Computed values

Calculations on Y2Rh2Al in C2/c, No. 15 with r2SCAN yield a volume of 20.2 Å³ per atom.
Calculations on Pt9ZnSb2 in P4/mmm, No. 123 with r2SCAN yield a volume of 16.0 Å³ per atom.